Calculated properties

3.4 O atoms per nm² between two CsCl-type NiAl(110) crystals, from bottom to top, no twist between close-packed directions
functional: PBEsol + Landauer transport
remark: the same calculation in r2SCAN missed its lab check on sharp joins of pure metals; an idealized interface
specific resistance: 0.880 fΩ m²
mean electron reflection probability: 47.6 %
Landauer conductance per area: 0.5406 ×10¹⁵ S/m²

silicon, H_i-O_i complex, charge -1, Cs symmetry, local vibrational mode: the highest of 5, mainly a stretch of Si-H
functional: RPBE at r2SCAN's lattice
harmonic wavenumber (64-site cell, one k-point): 1313 cm-1

iridium, Ir vacancy diffusion, path: a nearest-neighbour hop
functional: r²SCAN
remark: the same calculation in PBEsol missed its lab check
migration volume (positive if pressure raises the barrier): 3.5 Å³
slope of the migration barrier with tensile biaxial strain in the (111) plane (minimum over orientations): -165 meV/%
slope of the migration barrier with tensile biaxial strain in the (111) plane (maximum over orientations): -84 meV/%
slope of the migration barrier with tensile strain under uniaxial stress along [100] (minimum over orientations): -195 meV/%
slope of the migration barrier with tensile strain under uniaxial stress along [100] (maximum over orientations): 43 meV/%

amorphous InGaZnO4 of low density (5.24 g/cm³), O atom (of those within 4 Å) whose 1s level changes most at an O vacancy (charge 0)
functional: r2SCAN with a full core hole
remark: such values missed their lab check; a learned potential made the glass; some sites include a lasting rearrangement of the glass
shift of the centroid of the O K-edge absorption (relative to the same atom without the defect, mean over 17 sites): 0.05 eV
shift of the centroid of the O K-edge absorption (relative to the same atom without the defect, lowest of 17 sites): -0.27 eV
shift of the centroid of the O K-edge absorption (relative to the same atom without the defect, highest of 17 sites): 0.50 eV
scatter (1σ) of the shift of the centroid of the O K-edge absorption (over 17 sites): 0.23 eV
shift of the centroid of the O K-edge absorption (relative to the same atom without the defect, mean over the 4 sites where it's bonded to 1 In and 2 Ga): 0.23 eV
shift of the centroid of the O K-edge absorption (relative to the same atom without the defect, mean over the 3 sites where it's bonded to 1 In, 1 Ga and 1 Zn): 0.00 eV